compound & symmetry & system & theory & remark & result \\
\hline
α-Al2O3 & R-3c & C on O's site next to Y on Al's site, charge +1, spin 1/2, about C1 symmetry, nucleus: O with 3 Al at 1.83 to 2.12 Å and 1 Y at 2.22 Å, 2.57 Å from the atom with the most spin & DFT-HSE06 & a lower, rearranged state exists & ¹⁷O Fermi contact term -16.1 MHz; electron–nuclear dipolar coupling constant T for ¹⁷O (A∥ = A$_{iso}$ + 2T) -7.12 MHz; C$_Q$(¹⁷O) 2.78 MHz; EFG asymmetry parameter η 0.30; Voronoi spin population of the atom 0.045 electrons; s contribution to the site's PAW-sphere spin magnetisation 0.002 electrons \\
a-InZnO (In:Zn = 2:1) & - & In atom (bonded to 6 O; 3.46 Å from the defect) at an O vacancy (charge +2; the missing O was bonded to 3 In; nearest metals In at 2.4 Å, In at 2.5 Å, Zn at 2.8 Å, In at 3.2 Å and In at 3.4 Å) & LAK on r2SCAN geometries & such values missed their lab check, which had only other elements; a learned potential made the glass & ¹¹⁵In quadrupolar coupling constant C_Q -145 MHz \\
substitutional Na on the W site in amorphous Ni$_{55}$W$_{45}$ & - & mean over sites & DFT-r2SCAN & not checked against measurements; a learned potential made the glass; only 1 site gave a value & ΔE$_{sub}$, reference: bulk Na, bulk W 2.65 eV \\
gaseous FeO2 & - & name: iron dioxide & binary-encounter-Bethe (BEB) theory on G0W0 levels//ωB97X-D3(BJ) & not checked against measurements; a ground state's spin is unsure & electron-impact total ionization cross section (TICS) at 12 eV 0.104 Å²; electron-impact total ionization cross section (TICS) at 15 eV 0.794 Å²; electron-impact total ionization cross section (TICS) at 20 eV 2.13 Å²; electron-impact total ionization cross section (TICS) at 30 eV 4.00 Å²; electron-impact total ionization cross section (TICS) at 50 eV 5.87 Å²; electron-impact total ionization cross section (TICS) at 70 eV 6.56 Å² \\
[Hg(C$_2$H$_8$N$_2$)$_2$]²⁺ complex in water & - & roughly tetrahedral, singlet, ligand bound by 4 amine N; ligand, in any protonation state: ethylenediamine & B3LYP-D4/C-PCM with no outer waters & - & internuclear distance between the most positively charged H and the N bonded to it 1.022 Å; vibrational ZPE 601.0 kJ/mol; ligancy of Hg 4 \\
diamond cubic Si & Fd-3m & S–Bi defect pair (SSi–BiSi), net spin 0 μB at charge +1 and 1 μB at charge 0 & DFT-HSE06 & it has rearranged away from the named sites; such energies were too low in their lab check & vertical transition energy for radiative electron capture, initial charge state +1 0.06 eV; vertical optical transition energy for electron ionization at q = 0 0.13 eV; vertical emission energy for radiative hole capture at charge state 0 1.01 eV; E$_{opt}$ (vertical), hole photoionization to the valence band from charge +1 1.07 eV \\
a-GaZnO (Ga:Zn = 2:1) & - & O atom (bonded to 2 Ga and 1 Zn; 3.83 Å from the defect) at interstitial H (charge -1; as H on metal; nearest metals Ga at 1.6 Å, Zn at 1.8 Å, Ga at 2.9 Å, Ga at 3.2 Å and Zn at 3.2 Å) & HSE06 on r2SCAN geometries & such values missed their lab check; a learned potential made the glass; usually not the lowest form at this charge & electric quadrupole coupling constant C_Q of the O-17 nucleus -5.04 MHz \\
gas-phase ion-pair formation e⁻ + Zr(NCO)(NMe2)3 → Zr(NMe2)3⁺ + NCO⁻ + e⁻ & - & - & B2GP-PLYP-D3(BJ)//ωB97X-D3(BJ) & not checked against measurements & thermochemical reaction threshold ΔE(0 K) 7.13 eV \\
interstitial hydrogen near the Al$_2$O$_3$/Si(001) heterointerface & - & 1.0 Å into the amorphous Al2O3 from interface 2, the lower (001) face of Si against Al2O3, bonded to 1 O at charge +1, bonded to 1 Si at charge -1 & DFT-HSE06 & one site in one model; its depth differs with its charge; this method missed its lab check; includes rebonding & mass-weighted displacement ΔQ between charge states +1 and -1 8.6 amu^½ Å \\
an extra Pt atom in amorphous HfO2 & - & charge 0, mean over cells & DD-PBE0 on r2SCAN geometries & not checked against measurements; a learned potential made the glass; a lower path may be missing & diffusion barrier for 10 Å of travel starting at the global-minimum site 3.15 eV \\
MoF$_6$ on Si-terminated tetragonal MoSi$_2$(112) with 6.5 CH$_3$ nm⁻² preadsorbed & - & 1.24 nm² cell & optB88-vdW//rev-vdW-DF2 & the same calculation in rev-vdW-DF2 missed its lab check on clean surfaces; the surface itself rearranges; the layer rearranges into a higher form than its reference, and a lower one may exist; the layer has a lower arrangement that the search missed; may include a further rebuilding of the surface & ΔE$_{ads}$ (negative for stable adsorption) -1.18 eV \\
unsupported 5-cation-layer (101) slab cleaved from ferroelectric o-ZrO$_2$ (Pca21) & - & polar axis c, bare & HSE06 on r2SCAN+rVV10 geometries & this method missed its lab check; it may have no barrier to the lower form; only metastable; the k-mesh can miss a band edge & IE from the bulk valence band edge (P⁺ face) 6.43 eV; E$_{vac}$ − E$_{VBM}$(bulk) at the negative polar surface 7.94 eV \\
supported Ti_2 cluster on NH$_2$- and NH-covered β-Si$_3$N$_4$(10-10) (4.5 and 4.5 per nm², respectively) & - & lowest form found, unreacted with the surface & rev-vdW-DF2 & the same calculation in r2SCAN+rVV10 missed its lab check; rests on an intact structure that is metastable against reacting with the surface; the flat form isn't level & formation energy per metal atom (reference: bulk metal) 2.87 eV; binding energy per atom relative to free atoms (positive = bound) 2.52 eV \\
hydroxylated bixbyite Y$_2$O$_3$(111) substrate with 3.1 × 10¹⁴ bridging OH groups/cm² & - & F atom (in C5HF6O2; bonded to C; one of 6 alike) of reacted hexafluoroacetylacetone (enol) (split into C5HF6O2 (on Y) and H (on O)), coverage 0.52 per nm² & PBEsol ΔSCF on r2SCAN+rVV10 geometries & its lab check passed, but had no case like this; other products may be lower & E$_B$(F 1s) (adsorbate-free surface E$_{vac}$ = 0, calibrated to one experimental line) 692.86 eV \\
4H-SiC & - & Fe at the Si position (FeSi), 4H polytype, hexagonal (h) Si site, charge -1, 5 unpaired electrons & PBEsol (partly with r2SCAN force constants) + T-matrix & not checked against measurements; the defect's scattering is probably a little low; a charged defect's resonance can depend on the cell's size; leaves out scattering by the defect's spin or reorientation & lowest resonance frequency of phonon scattering from scattering phase shifts, sharp and broad resonances alike 6.3 THz \\
reaction AlCl* + H* → Al* + HCl* on Al/Cu-terminated θ-CuAl2(101) & - & - & harmonic transition-state theory on RPBE//rev-vdW-DF2 & - & base-10 logarithm of the per-site forward rate constant in s⁻¹ at 200 °C and unit coverages -5.1; base-10 logarithm of the per-site forward rate constant in s⁻¹ at 300 °C and unit coverages -1.9; base-10 logarithm of the per-site forward rate constant in s⁻¹ at 400 °C and unit coverages 0.4; log10 of the reverse rate constant in s⁻¹ at 300 °C, per site at unit coverages 11.2 \\
TaP & I4$_1$md & freestanding 0.57-nm-thick (001)-oriented thin film, 4 atomic layers, unlike faces with the top one Ta-terminated, with 9 F atoms/nm² adsorbed in an ordered layer on the top face, 300 K, current along the more conductive in-plane <100> axis & PBEsol on rescaled r2SCAN geometries & not checked against measurements; for the clean film: functionals differ widely on its moments & ballistic conductance ratio G/G$_{clean}$ (same crystallographic direction) 1.04 \\
monoclinic HfO$_2$ & - & W–Al defect pair (WHf–AlHf), in its lowest form at each charge & DFT-HSE06 & not checked against measurements & relaxation volume for q = +1, E$_F$ at the VBM -9.5 Å^3; charge-state +1 relaxation volume, Fermi level pinned to the conduction band edge -9.4 Å^3; ∂E^f/∂ε$_{biax}$, (001) plane, tensile ε > 0, q = +1, E$_F$ = VBM 303 meV/%; ∂E$_{form}$/∂ε for [100] uniaxial loading with free lateral relaxation, tensile strain positive, charge +1, Fermi energy at the VBM 107 meV/% \\
Ni(CO) adsorbed on Si-terminated NiSi2(111) precovered with 15.6 Ni per nm² & - & 1.15 nm² cell & rev-vdW-DF2 & - & shortest Ni-Ni bond length at the adsorbate/surface interface 2.31 Å; closest Ni(ads)–Si(surf) contact 2.72 Å; nickel–carbon bond length in the adsorbate 1.75 Å; carbon–oxygen bond length in the adsorbate 1.15 Å \\
3C-SiC crystal (F-43m) with 1.5×10²¹ beryllium atoms per cubic centimeter incorporated on 3.12% of its carbon sites & - & periodic array of neutral dopants, at the undoped r2SCAN lattice, site symmetry -42m, no spin-orbit coupling & TASK on r2SCAN geometries & not checked against measurements; another form is close in energy, and other methods may prefer it; one dopant per cell can't show mixed charge states & host-band free-carrier density normalised to the dopant density 0.00 \\
cubic zinc-blende GaN with 12.5% of the cations substituted by Li and 12.5% by P & - & stress-free, one quasi-random Ga36Li6P6N48 cell & DFT-PBEsol & not checked against measurements & a 4.443 Å \\
non-crystalline In–Ga–Zn oxide with [In]:[Ga]:[Zn] = 2:1:1 & - & In atom (neighbours O at 2.11, 2.18, 2.22, 2.32 and 2.50 Å; H at 1.75 Å; nearest metal In at 3.17 Å; 1.75 Å from the defect) at interstitial H (charge -1; as H on metal; nearest metals In at 1.8 Å, In at 2.1 Å, In at 2.8 Å, Ga at 3.1 Å and In at 3.2 Å) & DFT-r2SCAN & not checked against measurements; a learned potential made the glass; usually not the lowest form at this charge; without the cell's charged background, about 0.2 eV higher per unit of positive charge; with the core hole its sign may differ & initial-state In 1s core-level shift (CLS) from the mean In binding energy in the defect-free film 0.09 eV; initial-state In 1s core-level binding energy shift relative to the same atom in the defect-free structure -0.08 eV \\
isolated Al adatom at an Mg-alloyed B-type step edge on Al(111) (Mg in alternate edge sites) & - & - & transition-state theory on r2SCAN+rVV10 & this method missed its lab check on barriers; the added element's arrangement is assumed; only a scale, as the barrier is under 3 kT & k$_{terrace}$ per path for hopping (T = 100 °C) 1.9e+11 s⁻¹; k$_{terrace}$ per path for hopping (T = 250 °C) 3.8e+11 s⁻¹; k$_{terrace}$ per path for hopping (T = 400 °C) 5.7e+11 s⁻¹ \\
van der Waals bilayer of monolayer H-WTe$_2$ on polar monolayer Ga$_2$S$_3$ in the α-In$_2$Se$_3$ structure & - & 1×1 on 1×1 cells, the polar layer strained to fit, the polar layer's dipole towards H-WTe2, which lies on its fourfold side & HSE06 on r2SCAN+rVV10 geometries & not checked against measurements & valence band offset (H-WTe2's edge minus the polar layer's) 0.718 eV; valence band edge of H-WTe2 relative to the vacuum below the polar layer -6.688 eV; conduction band offset (H-WTe2's edge minus the polar layer's) -0.446 eV; conduction band edge of H-WTe2 relative to the vacuum below the polar layer -5.209 eV \\
(101)-oriented α-cristobalite SiO$_2$ with a single-silanol surface concentration of 4.9 × 10¹⁴ cm⁻² & - & N atom (in C8H17FeN2; bonded to 2 C and Fe; accepting an H bond from O; one of 2 alike) of the adsorbed product of the step O-H* + Fe(iPr-amd)2 → O-Fe(iPr-amd)* + HiPr-amd (iPr-amd = N,N'-diisopropylacetamidinato), coverage 0.61 per nm² & HSE06 ΔSCF on r2SCAN+rVV10 geometries & not checked against measurements; the product may have lower forms; less sure, as electrons probably drifted into a level that the hole pulls down & shift in N 1s core ionisation energy relative to nitrogen attached to 3 H in NH$_3$ gas -2.35 eV \\
free-standing (100) slab of tetragonal (P42/nmc) Hf$_{0.5}$Zr$_{0.5}$O$_2$ with 8 cation layers & - & indexed on a 3.6 × 3.6 × 5.2 Å cell, Hf and Zr in alternate planes, with 1 × (O replaced by 2 Cl) on each face per 37 Å² cell & r2SCAN+rVV10 & not checked against measurements; the bare film is only metastable & formation energy of the Cl-substituted slab from the clean slab and HCl with loss of H$_2$O, per O replaced by 2 Cl (negative if favourable) -2.870 eV; ionisation energy minus that of the adsorbate-free film (taken from the bulk valence band edge, mean of both sides) 1.77 eV \\
a-InZnO (In:Zn = 5:1) & - & In atom (bonded to 5 O and 1 H; to 5 O without the defect; 2.00 Å from the defect) at an O vacancy holding two H (charge 0; as two H on metals; the missing O was bonded to 3 In; nearest metals In at 2.0 Å, In at 2.3 Å, In at 2.5 Å, Zn at 2.9 Å and In at 3.4 Å) & LAK on r2SCAN geometries & such values missed their lab check, which had only other elements; a learned potential made the glass; the sign means little, as η is near 1 & ¹¹⁵In quadrupolar coupling constant C_Q -43 MHz \\
InGaZnO$_4$ in a low-density amorphous state at 5.53 g/cm³ & - & Zn atom (bonded to 5 O; 2.53 Å from the defect) at interstitial H (charge +1; as a hydroxyl; nearest metals Ga at 2.3 Å, Zn at 2.4 Å, Zn at 2.5 Å, Zn at 2.5 Å and Ga at 2.9 Å) & HSE06 on r2SCAN geometries & such values missed their lab check; a learned potential made the glass & C_Q(⁶⁷Zn) -21.6 MHz \\
Al$_2$SiO$_5$ layer on the (0001) surface of GaN & - & Al atom (bonded to 5 O at 1.75 to 1.96 Å; bonded to the added O; 2.8 Å into the amorphous Al2SiO5 from the interface at the Ga face (0001) of GaN) at a Ga dangling bond (backed by three N) with added OH (charge 0; 0.2 Å into the amorphous Al2SiO5 from the interface at the Ga face (0001) of GaN) in a stack & PBEsol ΔSCF on HSE06 geometries & atoms' shifts narrowly missed their lab check; one small model of the interface; the frozen core made Al's shifts 12% off in test molecules & Al 2p CLS vs. the same atom with the defect absent 0.33 eV; initial-state contribution to the Al 2p core-level shift relative to the same atom without the defect 0.39 eV; final-state term of ΔE$_B$(Al 2p) relative to the same atom in the defect-free model -0.06 eV \\
a shorted capacitor of polar (Pca21) Hf0.5Zr0.5O2 (001) between Ti-ended TiN(111) electrodes & - & 8 cation planes thick, ordered alloy, rock-salt TiN strained to fit the film, abrupt single-domain model, polarization counted from cubic fluorite, with 1/6 O added for each outermost cation at its top interface, polarized toward the top interface & PBEsol with a finer k-mesh on r2SCAN+rVV10 geometries & the same calculation in HSE06 missed its lab check; sensitive to spin & electron injection barrier at the electrode to which the polarization points 0.62 eV \\
interstitial O near the interface of HfO2/SiO2 on Si(001) & - & 1.9 Å into the amorphous HfO2 from interface 2, the first interface of SiO2 with HfO2, bonded to 2 Hf + 1 O at charge 0, bonded to 3 Hf at charge -2 & DFT-HSE06 & one site in one model & net spin moment of the cell at charge 0 0.00 Bohr magnetons; d$_{min}$ of the O atom (bond to O, q = 0) 1.453 Å; intrinsic atomic orbital charge, O atom, q = 0 -0.41 e \\
wurtzite AlN with In on 12.5% of the cation sites and La on 12.5% of the cation sites & - & stress-free, one quasi-random Al36In6La6N48 cell, uniform polarization reversal through the layered hexagonal structure & DFT-PBEsol & the same calculation in r2SCAN+rVV10 missed its lab check; real films switch at far lower fields & intrinsic switching field from the maximum slope of the energy path, forward 28.2 MV/cm; intrinsic coercive field for backward switching, from the steepest slope of the energy path 27.5 MV/cm \\